Q: What does DFT (PBEsol) give for a single Ru adatom on the Cu(100) surface whose outermost layer is one-quarter W (remark: not checked against measurements; a lower route may have been missed; a lower site may have been missed; the adatom is metastable, as it's lower once it enters or rearranges the surface; it may sink or react before it hops; the adatom is partly embedded, or the surface buckles under it; the added element's arrangement is assumed)?
A: The lowest-barrier direction's hop activation energy is 0.629 eV.

Q: What does PBEsol ΔSCF on r²SCAN+rVV10 geometries give for a surface Ta atom (bonded to H and 10 Ta, and to 2 C of the adsorbate; 0.1 Å above the adsorbate-free surface's top heavy atom) beside reacted ZnEt2 (split into C2H5Zn (on Ta) and C2H5 (on Ta)) on clean (110) surface of tantalum (coverage 0.81 per nm²) (remark: its lab check passed, but had no case like this; other products may be lower)?
A: The Ta 4f7/2 BE (vs. E_F, one-point calibration to experiment) is 22.10 eV and the Ta 4f7/2 binding energy shift relative to the substrate peak is 0.53 eV.